First-principles data

## Cs2MnF6 (P-3m1), +2% biaxial strain in the (0001) plane
DFT (PBEsol) results
V/N: 18 Å^3/atom